Calculated properties

rutile GeO$_{2}$ / MACE-MPA-0 (machine-learned potential) / relative energy E$_{rel}$ (reference: Pa$\bar{3}$ structure) -220.5 meV per atom